Compound	Case	Theory	Remark	Lower end of the band's harmonic frequency range [1/cm]	Harmonic vibrational frequency of the band's highest mode [1/cm]
α-cristobalite SiO2(101) with 4.9 NH2 per nm²	band of the rock of CH3 bonded to C (mixed with the C-C stretch of CH3 bonded to C; the 3rd highest in wavenumber of 4 such; 2 modes per cell) at the reacting site after the step N-H* + Hf(NEtMe)4 → N-Hf(NEtMe)3* + HNEtMe, 1.6 nm² cell	r2SCAN+rVV10	such values missed their lab check in r2SCAN+rVV10; one of several forms of this termination; the product may have lower forms	879	886
otherwise hydrogen-covered silicon (110) face	band of the Si-H stretch of SiH2 bonded to C and Si (2 modes per cell) at the reacting site after the step SiH3CH3(g) → SiH2CH3* + H* (at two bonded surface atoms (bare Si and bare Si)), 1.3 nm² per periodic cell	r2SCAN+rVV10	the product may have lower forms	2188	2217